Computed values

crystal; space group; method; K0 [GPa]
FrK3Br4; Cmmm; HISS+SOC; 14
SnCoMnTi; F-43m; HISS; 211
TiZnAl; P-6m2; HSEsol; 125
La2PdSi; Amm2; DFT-PBEsol; 64
AuBa2O2Br; R-3m; BLYP; 36
RuZr2; I4/mmm; PET-OMAD-S (machine-learned potential); 131
Pb4SnSTe4; R3m; PET-OMAD-S (machine-learned potential); 42
InCd2LiTe4; I-42m; N12; 31
GaRb2F5; P4/mmm; PET-MAD-S 1.6 (machine-learned potential); 29
Al3P2As; I-4m2; GFN1-xTB (tight binding); 69
TiNbGaAl; Pmmm; PET-OMat-S (machine-learned potential); 132
Al2Ga3N3P2; R3m; PET-OMAD-S (machine-learned potential); 122